* H/Si(100)-(2×1) at 1 ML coverage (one H on each dimerized Si), band of the Si-N stretch of N bonded to two C and Si (mixed with the motion of the slab's own bonds; one mode per cell) at the reacting site after the step Si-H* + Hf(NEtMe)4 → Si-NEtMe* + HfH(NEtMe)3, cell area 1.2 nm²: r²SCAN+rVV10 (remark: the product may have lower forms) mean length of the bonds involved in the stretch 1.731 Å, interatomic force constant along the bond axis, from the Cartesian Hessian 20.1 eV/Å², portion of the band attributable to the stated motion 38 %
* SiO2(101) (α-cristobalite, 4.9 NH2/nm²), band of the antisymmetric N-H stretch of hydrogen-bonded NH2 bonded to Si (one mode per cell) at the reacting site after the step N-H* + Hf(NEtMe)4 → N-Hf(NEtMe)3* + HNEtMe, cell area 1.6 nm²: r²SCAN+rVV10 (remark: one of several forms of this termination; the product may have lower forms) mean length of the bonds involved in the stretch 1.014 Å, interatomic force constant along the bond axis, from the Cartesian Hessian 40.8 eV/Å², d(H···N) 2.30 Å
* (0001) surface of β-Si3N4 bearing 6.0 NH2 and 6.0 NH per square nanometer, band of the symmetric N-H stretch of weakly hydrogen-bonded NH2 bonded to Si (2 modes per cell) at the reacting site after the step N-H* + Hf(MeCp)2Me(OMe) → N-Hf(MeCp)2(OMe)* + CH4, cell area 1.5 nm²: r²SCAN+rVV10 (remark: the product may have lower forms) mean length of the bonds involved in the stretch 1.013 Å, interatomic force constant along the bond axis, from the Cartesian Hessian 41.3 eV/Å², hydrogen-bond length from H to N or O 2.33 Å